Calculated properties

Task: estimate the r²SCAN result for an Al substitutional on Ti in anatase (O₂Ti) (in the q = -1 charge state) (remark: such values missed their lab check).
Answer: initial-state O 1s core-level binding-energy shift relative to the perfect crystal, averaged over 6 atoms 1.9 Å from the defect center -0.36 eV and initial-state O 1s core-level shift ΔEB with respect to the perfect crystal for the atom at 3.9 Å from the defect centre -0.07 eV

Task: estimate the LDA on r²SCAN+rVV10 geometries result for an m-HfO₂ (111) slab in vacuum (P21/c, 5 cation layers) (with 3 adsorbed HCl per face in a 49 Å² surface unit cell) (remark: not checked against measurements; sensitive to the arrangement of H).
Answer: size of the vacuum-level shift from one face to the other 0.02 eV

Task: estimate the HISS result for O vacancy near the amorphous ZrO₂/amorphous Al₂O₃ interface (0.1 Å into the amorphous Al2O3 from interface 1, total charge 0, reaction: the O vacancy + H2 → 2 H on its cations) (remark: one path at one site in one model; the H2 is bound to the site; a doubtful saddle; no saddle lies above both ends; not checked against measurements).
Answer: back-reaction barrier, Eb,rev 1.57 eV

Task: estimate the transition-state theory on optB88-vdW//r²SCAN+rVV10 result for the reaction [C7H5O]* + Ru(EtCp)2 → EtCp* + [C7H5O]Ru(EtCp)* (Ru(EtCp)2 = bis(ethylcyclopentadienyl)ruthenium) at a full inhibitor layer of benzaldehyde (bound by benzaldehyde → C7H5O* + ½ H2; 2.5 per nm²), less one molecule per cell, on clean (0001) surface of ruthenium (at a gas pressure of 10 Pa, in a 1.57 nm² simulation cell) (remark: not checked against measurements; with estimated vibrations).
Answer: log10(k/s⁻¹) from the adsorbed state at 250 °C -13.7

Q: What does rev-vdW-DF2 give for Bernal-stacked bilayer BN in the parallel Ab Bc configuration (ε_biaxial = +2%, registry given bottom first, anions in caps) (remark: not checked against measurements; sensitive to the choice of valence shells)?
A: The interlayer distance between facing atomic planes is 3.285 Å.

Q: What does HSE06-D3(BJ)//r²SCAN+rVV10 give for the reaction Mg(C5H5)2(g) → MgC5H5* + C5H5* (dissociative adsorption; MgC5H5 goes to the In atom and C5H5 to the P atom) at two top atoms that surface each other across a trough (bare In and bare P) on clean InP(110) surface (periodic surface cell, 1.47 nm²) (remark: r2SCAN+rVV10 missed its lab check on barriers; a lower path may exist)?
A: The activation energy from an intermediate is 1.34 eV, the ΔETS with reactants at infinite separation as reference is -0.12 eV, the activation energy of the reverse reaction starting from an intermediate is 0.44 eV and the overall activation energy, largest rise from any state to a later one is 1.34 eV.

Q: What does PBEsol give for Mn on Mg's site in MgO in Fm-3m (neutral, 5 unpaired electrons)?
A: The isotropic on-site force constant of Mn is 10.1 eV/Å².

Q: What does PBEsol ΔSCF on r²SCAN+rVV10 geometries give for a Sn atom (bonded to Ni of the surface) of intact adsorbed SnCl4 on clean NiAl(110) surface (θ = 1.08 nm⁻²) (remark: not checked against measurements; partly dissociated, with a bond stretched by over 18%; at best metastable, as a reacted form is lower)?
A: The Sn 3d5/2 binding energy shift relative to Sn bonded to 4 Cl in gas-phase SnCl₄, with the work function of the adsorbate-free surface added is -4.34 eV.

Task: estimate the ωB97X-D3(BJ) result for gaseous RuO4⁺ (doublet, cation of: ruthenium tetroxide).
Answer: minimum center–ligand bond length r(Ru–O) 1.628 Å, center-to-ligand d_max(Ru–O) 1.733 Å, O-Ru-O bond angle (min.) 99 deg and largest O–Ru–O bond angle 112 deg

Q: What does PBE0-D3(BJ)//ωB97X-D3(BJ) give for the gas-phase dissociative ionization e⁻ + Cu(OMe)2 → Cu(OMe) + OCH3⁺ (rearranged) + 2 e⁻ (remark: not checked against measurements; the double hybrid and the other functionals disagree)?
A: The 0 K thermochemical threshold energy is 9.97 eV.

Task: estimate the HSE06 result for polar Pca2₁ Hf₀.₅Zr₀.₅O₂ containing Sm on 18.8% of cation sites together with compensating O-site vacancies on 4.69% of O sites (stress-free, one Hf₁₃Zr₁₃Sm₆O₆₁ SQS, monodomain, 1 = long axis, 3 = polarization direction with fluorite as the nonpolar reference) (remark: not checked against measurements; the polar phase is strongly distorted; a more distorted form of the stress-free polar phase is lower).
Answer: e33 -0.53 C/m2, e31 -0.26 C/m2, e32 -0.47 C/m2, e15 -0.03 C/m2 and e24 0.58 C/m2

Task: estimate the RPBE//r²SCAN+rVV10 result for the reaction Et* → CH2=CH2* + H* (ligand's decomposition on a metal; following C2H6 → Et* + H) on bare Mo(110) (1.12 nm² cell).
Answer: E_act 0.33 eV and reverse barrier height Eb,rev 0.32 eV

Q: What does HSE06 on r²SCAN+rVV10 geometries give for wurtzite GaN containing 16.7 at.% scandium relative to total cations (zero stress, one Ga₄₀Sc₈N₄₈ special quasirandom structure (SQS)) (remark: this method missed its lab check)?
A: The calculated Eg (counting any defect levels) is 3.56 eV.

Task: estimate the r²SCAN result for A15 Mo3Ga in Pm-3n.
Answer: lattice parameter along the a axis 4.939 Å
In experiments on it, a = 4.943 Å (β-W type).

Task: estimate the rev-vdW-DF2 result for Si substituting for Ni at the coincidence interface of NiAl(110) with two sheets of graphene (a single solute atom per 1.04 nm², 9:20 in-plane cell ratio, misoriented by 30°, graphene strained 0.8%/-1.2%) (remark: not checked against measurements; an idealized interface, with no sites tried inside the graphene; a lower, rearranged form isn't counted).
Answer: segregation energy at the most stable site, relative to a substitutional site in bulk NiAl (negative = favorable segregation) -1.33 eV

Q: What does r²SCAN+rVV10 give for monoclinic (P21/c) ZrO2 with Al on 12.5% of the cation sites and compensating vacancies on 3.12% of the O sites, with the dopants filling adjacent cation planes in turn, normal to the polar phase's b axis (stress-free, Zr28Al4O62 cell) (remark: the monoclinic phase is strongly distorted)?
A: The effective CN of Al is 4.5, the mean interatomic distance from Al to its bonded neighbors is 1.844 Å, the effective CN of Zr is 6.4, the mean interatomic distance from Zr to its bonded neighbors is 2.129 Å, the effective CN of O is 3.1 and the mean interatomic distance from O to its bonded neighbors is 2.084 Å.

Q: What does rev-vdW-DF2 give for BBB adsorbed on the Si-terminated NiSi₂(111) surface (remark: the surface itself rearranges)?
A: The nearest surface Si distance from adsorbate B is 1.96 Å, the nearest surface Ni distance from adsorbate B is 2.04 Å and the longest B-B bond length in the adsorbate is 1.68 Å.

Q: What does binary-encounter-Bethe (BEB) theory on Hartree-Fock orbitals with an ωB97M-V threshold give for gaseous NHEt (name: ethylaminyl radical) (remark: not checked against measurements; its ionization threshold is unsure)?
A: The rate coefficient for ionization by electron impact (Maxwell–Boltzmann distribution, k_BT_e = 2 eV) is 9.6e-17 m³/s, the rate coefficient for ionization by electron impact (Maxwell–Boltzmann distribution, k_BT_e = 3 eV) is 9.6e-16 m³/s, the rate coefficient for ionization by electron impact (Maxwell–Boltzmann distribution, k_BT_e = 5 eV) is 7.5e-15 m³/s and the rate coefficient for ionization by electron impact (Maxwell–Boltzmann distribution, k_BT_e = 10 eV) is 4.5e-14 m³/s.

Q: What does DD-PBE0 on HSE06 geometries give for a Cu substitutional in diamond cubic Si in Fd3̄m, No. 227 (charge +1, spin 1, about C3v symmetry, nucleus: Si with 3 Si at 2.35 to 2.36 Å and 1 Cu at 2.42 Å, 2.42 Å from the atom with the most spin) (remark: the ground state is unsure; rough, as it's sensitive to the k-mesh; the isotropic part lacks core polarization)?
A: The ²⁹Si isotropic hyperfine coupling constant is -3.77 MHz and the anisotropic ²⁹Si hyperfine constant b (A∥ = a + 2b) is -1.61 MHz.

Task: estimate the rev-vdW-DF2 result for the decomposition of an adsorbed C6 chain to adsorbed CCCC and adsorbed C2 on RhAl(110) with mixed Al/Rh termination (chain-C6: a chain of bare carbon atoms) (remark: this method missed its lab check).
Answer: activation energy (Ea) relative to the adsorbed reactant state 1.77 eV

Task: estimate the PBEsol on r²SCAN geometries result for Cu diffusion by exchange with a vacancy in orthorhombic MoN in Pnma, No. 62 (replacing molybdenum, paired with a molybdenum vacancy, with b < c < a) (remark: not checked against measurements; the perfect host can distort, which makes this less sure; a structure wasn't relaxed in its final electronic state).
Answer: binding energy of the solute–vacancy pair (positive values mean binding) 0.20 eV

Q: What does r²SCAN+rVV10//rev-vdW-DF2 give for Co(PF₃)₄(ads) → Co(PF₃)₃(ads) + PF₃(ads) on CoSi₂(111) with Si termination (remark: the same calculation in rev-vdW-DF2 missed its lab check; the surface itself rearranges; the saddle is mainly another motion than the bond's breaking)?
A: The activation energy (Ea) relative to the adsorbed reactant state is 0.08 eV.

Task: estimate the ωB97M-V//ωB97X-D3(BJ) result for the gas-phase dissociative ionization e⁻ + SnF4(NMe3) → SnF4 + NMe3⁺ + 2 e⁻ (remark: not checked against measurements).
Answer: 0 K thermochemical threshold energy 9.21 eV

Task: estimate the ωB97M-V//ωB97X-D3(BJ) result for the silylation channel of the gas-phase InF₃ + Si₂H₆ reaction leading to In(SiH₃)F₂ + SiH₃F (remark: not checked against measurements).
Answer: enthalpy of reaction at 298 K -151.3 kJ/mol, ΔG of reaction at 100 °C and 1 bar -154.4 kJ/mol, ΔG of reaction at 200 °C and 1 bar -154.5 kJ/mol, ΔG of reaction at 300 °C and 1 bar -154.5 kJ/mol and ΔG of reaction at 400 °C and 1 bar -154.3 kJ/mol